Q: What does HSE06 give for Zr2CrWTa4C8 (P-1) (-1.5% biaxial strain in the (001) plane)?
A: The volume is 11 A^3/atom.